Computed values

Within hybrid DFT (HSE06), the triclinic C30H28Co2N6O10 (10-1) surface [P-1] (terminated by H (out of CH2) over 3 H (out of C2H3O), C2H2 (out of C3H3), C, 2 N (out of CoHN2), 2 C (out of C2O), CO (out of CNO), 2 H, C (out of CH), H, H, O, H, CH, a half layer of H, CN (out of CNO), C2O, CoHN2, C, C3H2 (out of C3H3) and C2H3O, from the bulk band edges) is found to have an electron affinity of 1.68 eV.
Within hybrid DFT (HSE06), a random alloy of Ba2YRu0.25Ir0.75O6 [Fm-3m] is found to have a calculated E_gap of 1.33 eV.
The (001) surface of Ba2ScO4 [I4/mmm] (ending in O over Ba) was studied in DFT (r2SCAN), where its work function φ equals 4.06 eV.
Within hybrid DFT (HSE06), yttrium replacing molybdenum in 2H-MoS2 [P6_3/mmc] (remark: further charges may be stable) is found to have a (0/-1) level relative to the valence band maximum of 0.14 eV and a (0/-1) level's depth below the conduction band minimum of 1.32 eV.
Within r2SCAN+rVV10, the (110) surface of delta-GeS2 [I41/acd] (ending in S over Ge) is found to have an offset of occupied surface levels above the VB edge of 0.60 eV, an energy of the lowest unoccupied surface state below the CBM of 1.06 eV and a direction-averaged surface stress (tensile positive) of 0.1 N/m.
Within DFT (r2SCAN), the (001) surface of TiTa2C3 [Immm] (ending in half a plane of TiC over TaC) is found to have an outward relaxation of surface Ti atoms relative to the slab center of -0.25 angstrom and an outward relaxation of surface C atoms relative to the slab center of -0.12 angstrom.
the cubic intermetallic TbCu4Au (111) surface [F-43m] (terminated by 3 Cu over Au) was studied in DFT (r2SCAN), where its work function φ equals 4.25 eV.
Within hybrid DFT (HSE06), O on C's site next to O on C's site in 4H-SiC [P63mc] is found to have a metastable (+3/+2) level relative to the valence band maximum of 0.12 eV, a metastable (+3/+2) level's depth below the conduction band minimum of 3.02 eV, a metastable (+2/+1) level relative to the valence band maximum of 2.53 eV, a metastable (+2/+1) level's depth below the conduction band minimum of 0.61 eV, a metastable (+1/0) level relative to the valence band maximum of 2.19 eV and a metastable (+1/0) level's depth below the conduction band minimum of 0.95 eV.
A configurationally random alloy of CaV0.75Sn0.25O3 [Pnma] was studied in r2SCAN+U, where its atomic volume equals 11.2 A^3/atom.
A (210) slab of tetragonal niobium ruthenium boride (Nb3Ru5B2) [P4/mbm] (terminated by 2 Ru (out of Ru2B2) over Nb) was studied in DFT (r2SCAN), where its work function φ equals 4.39 eV.
Oxygen replacing arsenic in tetragonal indium aluminum arsenide (In2AlAs3) [I-4m2] (4f site at (0, 0.5, 0.57), at the chemical potential limit giving the lowest defect formation energy) was studied in r2SCAN+rVV10 with HSE06 band edges, where its formation energy at the VBM for charge state +1 equals 2.36 eV, its formation energy at the VBM for charge state 0 equals 3.19 eV, its formation energy at the VBM for charge state -1 equals 3.64 eV and its formation energy at the VBM for charge state -2 equals 5.46 eV.
A pair made of sulfur replacing oxygen and strontium replacing hafnium in baddeleyite-type HfO2 was studied in hybrid DFT (HSE06) (remark: S_O–Sr_Hf(+4) may not be converged), where its (+4/+2) level relative to the valence band maximum equals 1.60 eV and its (+4/+2) level's depth below the conduction band minimum equals 4.09 eV.
A (20-1) slab of monoclinic hafnium zirconium carbide (Hf2Zr2C3) [C2/m] (terminated by Hf over C) was studied in DFT (r2SCAN), where its surface energy equals 2.71 J/m2.
A pair made of lanthanum replacing aluminum and silicon replacing aluminum in alpha-Al2O3 [R-3c] was studied in hybrid DFT (HSE06) (remark: some electrons of La_Al–Si_Al(-3) may be the host's own), where its (-1/-3) level relative to the valence band maximum equals 7.49 eV and its (-1/-3) level's depth below the conduction band minimum equals 0.61 eV.
Ca migration by the vacancy mechanism in CaGe2O5 [P-1] (charge: 2, path: the easiest) was studied in HSE06 on a learned potential's paths, where its activation barrier for hopping equals 3.15 eV.
The (10-12) surface of UPdSb [P63/mmc] (ending in PdSb over 2 U) was studied in DFT (r2SCAN), where its surface energy equals 0.91 J/m2.